C$_{12}$H$_{19}$NO$_{3}$ [P1] was studied in HSE, where its computed least direct gap equals 5.52 eV and its computed band gap with spin-orbit coupling equals 5.49 eV.
intermetallic LaYSc$_{2}$ [Fm$\bar{3}$m] was studied in r²SCAN, where its states at the Fermi level equals 1.16 per eV per atom.
scandium palladium germanide (Sc$_{3}$PdGe$_{3}$) [C2/m] was studied in r²SCAN, where its interband ε2 (0.5 eV) equals 55, its interband ε2 (0.75 eV) equals 41, its interband ε2 (1 eV) equals 32, its interband ε2 (1.25 eV) equals 15, its interband ε2 (1.5 eV) equals 15 and its interband ε2 (2 eV) equals 17.
barium diselenite (BaSe$_{2}$O$_{5}$) [P2$_{1}$/c] was studied in r2SCAN shifted to the HSE06 gap, where its onset of direct absorption at 1 per μm equals 4.94 eV, its computed onset above band gap equals 0.02 eV, its onset of direct absorption at 10 per μm equals 5.18 eV, its direct absorption at 589 nm equals 0.00 per μm and its efficiency of an ideal solar cell 0.5 μm thick by direct absorption equals 0.0 %.